Computed values

Ag2MnSeO6 (space group R3, no. 146) / HSE06 / strong-absorption onset (α = 10 μm⁻¹): 3.102 eV / reflectance R at λ = 589 nm: 19.14 % / real refractive index (589 nm): 2.556 / imaginary part of the refractive index at 589 nm: 0.007 / real refractive index (193 nm): 1.786 / imaginary part of the refractive index at 193 nm: 1.086
PbGe3Te4 (space group R3m) / PBEsol / strong-absorption onset (α = 10 μm⁻¹): 0.966 eV / reflectance R at λ = 589 nm: 68.07 % / real refractive index (589 nm): 4.564 / imaginary part of the refractive index at 589 nm: 5.121 / real refractive index (193 nm): 1.024 / imaginary part of the refractive index at 193 nm: 1.903